We ran HSE06 on r²SCAN geometries on an O atom (bonded to 2 In and 2 Zn; 2.72 Å from the defect) at an O vacancy holding one H (charge +1; as H on metal; the missing O was bonded to 1 In and 2 Zn; nearest metals Zn at 1.8 Å, In at 2.2 Å, Zn at 2.3 Å, In at 2.8 Å and Ga at 3.1 Å) in amorphous phase of InGaZnO4 (270 K/ps quench) (remark: such values missed their lab check; a learned potential made the glass; includes a lasting rearrangement of the glass; the sign means little, as η is near 1) and found that its ¹⁷O quadrupole coupling C_Q (eQV_zz/h) is -2.34 MHz.

We ran r2SCAN on an excess La atom dissolved in OSG (SiCOH) with 1 methyl : 3 Si (charge +1 e, most stable site in each amorphous cell, cell-averaged) (remark: this method missed its lab check; the glass is a bond-switching model) and found that its shortest interatomic distance from La is 2.12 Å.

We ran HSE06-D3(BJ)//r²SCAN+rVV10 on the reaction O-Hf(C5H5)(NMe2)2* + H2 → O-HfH(C5H5)(NMe2)* + HNMe2 (co-reactant's ligand exchange; following O-H* + HfCp(NMe2)3 → O-Hf(C5H5)(NMe2)2* + HNMe2; the grafted Hf is bonded to one O of the surface) on hydroxylated α-cristobalite SiO2(101) with 4.9 single silanols per nm² (slab model with a 1.63 nm² lateral cell) (remark: r2SCAN+rVV10 missed its lab check on barriers; a lower path may exist; other bonds change too) and found that its activation energy of the reverse reaction starting from the adsorbed products is 0.99 eV and its max(E_j − E_i) over all states i and later states j of the reaction path, including the desorbed state is 1.03 eV.

We ran r²SCAN+rVV10 on the ligand transfer F* + SiHCl(CH3)2 → Cl* + SiHF(CH3)2, which hands Cl to a top Ga atom (originally bonded to 3 F and 2 O) on fluorinated β-Ga2O3(010) with 11.6 F/nm² (periodic surface cell, 1.37 nm² in area) (remark: the surface is metastable, as it has a lower form) and found that its Cl-Ga separation at the saddle point (bond formed in the reaction) is 2.26 Å, its Si-F separation at the saddle point (bond formed in the reaction) is 1.87 Å, its interatomic Si-Cl distance in the activated complex (bond cleaved by the reaction) is 2.62 Å and its lower-bound estimate of the imaginary harmonic frequency at the transition state is 101 cm^-1.

We ran ωB97M(2)//PBE0-D3(BJ) on the gas-phase reaction La(NEtMe)3 + H2O → La(NEtMe)2(OH) + HNEtMe (remark: not checked against measurements) and found that its reaction enthalpy at 298 K is -75.5 kJ/mol.

When the reaction AlCl3* + ScCl3* → AlCl4* + ScCl2* on Al/Sc-terminated Al3Sc(111) is calculated with harmonic transition-state theory on r²SCAN+rVV10//rev-vdW-DF2 (remark: the same calculation in rev-vdW-DF2 missed its lab check on barriers; only an estimate, as no saddle converged; further bonds break past the saddle), the 200 °C forward rate constant per site at unit coverages, log10(k/s⁻¹) is -1.4, the 300 °C forward rate constant per site at unit coverages, log10(k/s⁻¹) is 1.2 and the 400 °C forward rate constant per site at unit coverages, log10(k/s⁻¹) is 3.0.

We ran RPBE on nickel monoaluminide (Pm-3m) (under [100] uniaxial tensile stress) and found that its true tensile stress at 1% strain is 0.88 GPa, its true tensile stress at 2.5% strain is 1.97 GPa, its true tensile stress at 5% strain is 3.45 GPa, its true tensile stress at 7.5% strain is 4.72 GPa, its true tensile stress at 10% strain is 5.79 GPa and its true tensile stress at 12.5% strain is 6.75 GPa.

When gaseous GeOI2 (name: diiodooxogermanium) is calculated with ωB97M-V//ωB97X-D3(BJ), the vertical ionisation energy (VIE) is 9.87 eV.